Calculated properties

wurtsalt ZnZrN2 (space group P3m1) by diffusion Monte Carlo on cohesion (with LDA's fixed nodes) => E_coh (DMC) 5.18 eV per atom
rhombohedral Mg3B2Te6 (space group R-3c) by diffusion Monte Carlo on cohesion (with LDA's fixed nodes) => E_coh (DMC) 3.08 eV per atom
triclinic Zr3B2P8O24F10 (space group P-1) by diffusion Monte Carlo on cohesion (with LDA's fixed nodes) => E_coh (DMC) 5.62 eV per atom
tetragonal PbO by diffusion Monte Carlo on cohesion (with LDA's fixed nodes) => E_coh (DMC) 4.09 eV per atom [experiment: cohesive energy = 3.4214 eV per atom (red, 0 K)]
rhombohedral As2Te2Se (space group R-3m) by diffusion Monte Carlo on cohesion (with LDA's fixed nodes) => E_coh (DMC) 2.62 eV per atom
monoclinic SbB2O3F3 (space group Cm) by diffusion Monte Carlo on cohesion (with LDA's fixed nodes) => E_coh (DMC) 5.33 eV per atom
monoclinic B3N3I2 (space group C2) by diffusion Monte Carlo on cohesion (with LDA's fixed nodes) => E_coh (DMC) 5.45 eV per atom
cubic antiperovskite Mg3AsN by diffusion Monte Carlo on cohesion (with LDA's fixed nodes) => E_coh (DMC) 3.28 eV per atom
rhombohedral BaCs4I6 (space group R-3c) by diffusion Monte Carlo on cohesion (with LDA's fixed nodes) => E_coh (DMC) 3.10 eV per atom
tetragonal Be4P2S (space group P42/nmc) by diffusion Monte Carlo on cohesion (with LDA's fixed nodes) => E_coh (DMC) 3.89 eV per atom
YScO3 (space group R3c) by diffusion Monte Carlo on cohesion (with LDA's fixed nodes) => E_coh (DMC) 7.11 eV per atom
monoclinic Sr5BaO6 (space group C2/m) by diffusion Monte Carlo on cohesion (with LDA's fixed nodes) => E_coh (DMC) 5.20 eV per atom
triclinic Br2O3 (space group P-1) by diffusion Monte Carlo on cohesion (with LDA's fixed nodes) => E_coh (DMC) 1.72 eV per atom
rhombohedral Cs7CNBr6 (space group R3) by diffusion Monte Carlo on cohesion (with LDA's fixed nodes) => E_coh (DMC) 3.52 eV per atom
cubic SrCsH3 (space group Pm-3m) by diffusion Monte Carlo on cohesion (with LDA's fixed nodes) => E_coh (DMC) 2.35 eV per atom
Al4Si4C7 (space group R-3m) by diffusion Monte Carlo on cohesion (with LDA's fixed nodes) => E_coh (DMC) 5.96 eV per atom
hexagonal Mg3BN3 (space group P63/mmc) by diffusion Monte Carlo on cohesion (with LDA's fixed nodes) => E_coh (DMC) 4.65 eV per atom
triclinic AlAsF8 (space group P-1) by diffusion Monte Carlo on cohesion (with LDA's fixed nodes) => E_coh (DMC) 4.25 eV per atom
rhombohedral Na2B6Se3 (space group R-3c) by diffusion Monte Carlo on cohesion (with LDA's fixed nodes) => E_coh (DMC) 4.57 eV per atom
tetragonal CaCl2 by diffusion Monte Carlo on cohesion (with LDA's fixed nodes) => E_coh (DMC) 4.32 eV per atom [experiment: CaCl2 (Pnnm): cohesive energy = 4.202 eV per atom]
trigonal Al2CaC2 (space group P-3m1) by diffusion Monte Carlo on cohesion (with LDA's fixed nodes) => E_coh (DMC) 5.18 eV per atom
trigonal Si2O3I2 (space group P321) by diffusion Monte Carlo on cohesion (with LDA's fixed nodes) => E_coh (DMC) 5.04 eV per atom
LiOH (space group P4/nmm) by diffusion Monte Carlo on cohesion (with LDA's fixed nodes) => E_coh (DMC) 3.94 eV per atom [experiment: cohesive energy = 266.48 kcal/mol, or 3.8519 eV per atom (single crystal, atomization enthalpy at 298.15 K)]
rhombohedral Al3SbTe3 (space group R3m) by diffusion Monte Carlo on cohesion (with LDA's fixed nodes) => E_coh (DMC) 3.37 eV per atom